boron outdiffusion at the ruthenium (0001) surface, θ_B = 1.7 nm⁻², IS: lowest subsurface minimum at depth ≤ 2.15 Å, FS: lowest on-surface minimum | r²SCAN+rVV10 + harmonic transition-state theory on rescaled rev-vdW-DF2 geometries and vibrations (remark: not checked against measurements) | common logarithm of the first-order rate constant (s⁻¹) at 200 °C: 0.9 | common logarithm of the first-order rate constant (s⁻¹) at 300 °C: 3.0 | common logarithm of the first-order rate constant (s⁻¹) at 400 °C: 4.5
gaseous Ti(OMe)2, name: dimethoxotitanium | B2GP-PLYP-D3(BJ)//ωB97X-D3(BJ) (remark: not checked against measurements; spin-contaminated) | EA_v: 0.32 eV | electron affinity E(optimized neutral) − E(optimized anion): 0.39 eV | vertical detachment energy of the anion: 0.39 eV
amorphous In-Zn-O with In:Zn = 1:1, O atom (neighbours Zn at 2.02 Å (which has 3 O), Zn at 2.03 Å (5 O), In at 2.06 Å (5 O), In at 2.15 Å (5 O); 2.67 Å from the defect) at an O vacancy (charge 0; the missing O was bonded to 3 In and 1 Zn; nearest metals Zn at 1.8 Å, In at 2.0 Å, In at 2.5 Å, In at 2.7 Å and Zn at 2.8 Å), convolved with a 1 eV broadening function, energies calibrated on the observed peak of ZnO | r²SCAN with half a core hole (remark: such values missed their lab check; a learned potential made the glass) | oxygen K-edge photoabsorption onset (defined by σ reaching 0.25 Mb): 531.44 eV | centroid energy of the O K-edge absorption spectrum between 528 and 548 eV: 538.72 eV | X-ray absorption peak energy E_p (O K edge, 1st of 5 peaks): 533.2 eV | energy of the 2nd of 5 peaks in the O K-edge XANES: 535.1 eV | energy of the 3rd of 5 peaks in the O K-edge XAS spectrum: 538.4 eV | oxygen K-edge absorption peak energy (4th of 5 peaks): 543.1 eV
vacant O site in a stack of non-crystalline SiO₂ between TaN(001) contacts with 4.0×10¹⁴ more O atoms per cm², d = 2.0 Å from the electrode's outermost plane, interface 2, 1 Si + 1 Ta coordination, 8.0×10¹³ cm^-2 | PBEsol (remark: one site in one model) | electrons donated by the defect to the electrode (Bader): 0.27
HfO₂(1̄11) (monoclinic, fluorinated, F coverage 18.3 nm⁻²), O atom (bonded to H and C; donating an H bond to F) of intact adsorbed HCOOH, surface concentration Γ = 0.76 nm⁻² | r²SCAN on r²SCAN+rVV10 geometries (remark: the surface is metastable, as it has a lower form; a bond of the surface opens) | ground-state Bader charge of O: -1.22 e | Q_Bader of O (final state, incl. core-hole charge): -0.71 e | extra electrons in the adsorbate's Bader volumes with the core hole relative to the ground state (overestimate of charge transfer): 0.14
layer of CH₃ adsorbed on the silicon-terminated (021) face of ZrSi₂ (indexed with c < a < b), 0.92 nm² surface supercell | RPBE//rev-vdW-DF2 (remark: not checked against measurements; the surface itself rearranges; at best metastable in rev-vdW-DF2; may be far too high, as forms that rebuild the surface were set aside) | E_ads per adsorbate at 12.0 nm⁻² (average, negative = bound): -1.10 eV
B1 CTi, Cd atom occupying a Ti lattice site | PBEsol (remark: not checked against measurements) | ΔE_f at a hydrostatic volume change ΔV/V_0 = -1.5%: 166 meV | ΔE_f at a hydrostatic volume change ΔV/V_0 = +1.5%: -164 meV | E_f(ε) − E_f(0) for biaxial strain ε = -2% in the (001) plane: 284 meV | E_f(ε) − E_f(0) for biaxial strain ε = +2% in the (001) plane: -382 meV | change in defect formation energy at -1% strain under uniaxial stress along [100]: 61 meV | change in defect formation energy at +1% strain under uniaxial stress along [100]: -79 meV
W [Im-3m], Al on W's site | r2SCAN | net Bader charge of aluminum: 1.59 e | local magnetic moment on Al: 0.0 Bohr magnetons | relaxation volume: -1.3 Å^3 | closest Al-W contact: 2.77 Å